Computed values

When a Tc atom occupying a Hf lattice site in m-HfO₂ (net charge +3 e) is calculated with r2SCAN, the q_Bader(Hf) averaged over 4 atoms 3.5 Å from the defect center is 2.66 e, the Q_Hf (Bader, single atom at r = 3.6 Å from the defect centre) is 2.66 e, the Q_O (Bader, single atom at r = 3.6 Å from the defect centre) is -1.28 e, the Q_Hf (Bader, single atom at r = 4.0 Å from the defect centre) is 2.66 e and the Q_O (Bader, single atom at r = 4.3 Å from the defect centre) is -1.34 e.